Computed values

α-Al2O3 (R-3c), Mg on Al's site, charge 0, spin 1/2, about C1 symmetry, nucleus: O with 3 Al at 1.81 to 1.93 Å and 1 Mg at 1.94 Å, 2.95 Å from the atom with the most spin by r²SCAN on HSE06 geometries (remark: in a test radical the isotropic part was over 25% off the all-electron value) -> isotropic ¹⁷O hyperfine constant A$_{iso}$ -2.57 MHz, axial component of the ¹⁷O hyperfine tensor, (A∥ − A$_{iso}$)/2 -4.77 MHz
a-InGaZnO (In:Ga:Zn = 4:2:3), O atom (neighbours Ga at 1.93 Å (which has 3 O), In at 2.07 Å (4 O), In at 2.09 Å (5 O), Zn at 2.21 Å (5 O); 2.95 Å from the defect) at an O vacancy holding one H (charge +1; as H on metal; the missing O was bonded to 1 In, 1 Ga and 1 Zn; nearest metals Ga at 1.9 Å, Zn at 2.3 Å, In at 2.6 Å, Zn at 3.0 Å and In at 3.5 Å) by LAK on r²SCAN geometries (remark: such values missed their lab check; a learned potential made the glass) -> ¹⁷O quadrupole coupling C_Q (eQV_zz/h) 3.27 MHz, asymmetry η$_{Q}$ of the quadrupole coupling tensor 0.34